Computed values

elementary step cyclo[C(CH(CH3)2)CH2CH2CH(CH3)CH2CH2]* -> cyclo[C(CH(CH3)2)CH2CH2CH(CH3)CH2CH]* + H* on the Ru(10-15) surface by RPBE//rev-vdW-DF2 (remark: not checked against measurements) → reaction energy (each species adsorbed separately) -0.85 eV
CCO(a) → CO(a) + C(a) on the molybdenum (110) surface by r²SCAN+rVV10//rev-vdW-DF2 (remark: not checked against measurements) → reaction energy (each species adsorbed separately) -0.37 eV
amorphous SiO2 with 4.1 OH per nm², reaction [C11H19O2]* + Hf(NMe2)4 → NMe2* + [C11H19O2]Hf(NMe2)3* (Hf(NMe2)4 = tetrakis(dimethylamido)hafnium) at a full inhibitor layer of 2,2,6,6-tetramethyl-3,5-heptanedione (enol) (bound by Hthd + OH* → C11H19O2* + H2O; 1.4 per nm²), less one molecule per cell,, 1.45 nm² cell by ωB97M-V//r²SCAN+rVV10 (remark: not checked against measurements; one patch of a glass that a learned potential made; the slab has a lower form) → reaction energy (from the separated reactants to the adsorbed products) 0.54 eV